DFT results

r2SCAN+rVV10 run on otherwise hydrogen-covered (0001) face of 4H-SiC with bilayer steps, reaction GeH4(g) → GeH3* + H* (dissociative adsorption) at two neighbouring atoms of a step's edge (bare C and bare C), periodic surface cell, 2.62 nm² (remark: its electronic state is in doubt; the saddle covers only part of the step) finished: TS distance between the Ge and C atoms that become bonded = 4.39 Å, TS distance between the H and C atoms that become bonded = 1.68 Å, d(Ge–H) at the TS (bond cleaved) = 1.63 Å, lower limit of the transition-state imaginary frequency = 429 cm^-1